First-principles data

- monoclinic W3GaAl3Ge2 in No. 5, (001) surface plane, 20.0 Å film: HSE (remark: doubtful: it includes the strain energy of another functional's geometry) surface energy 2.1 J/m²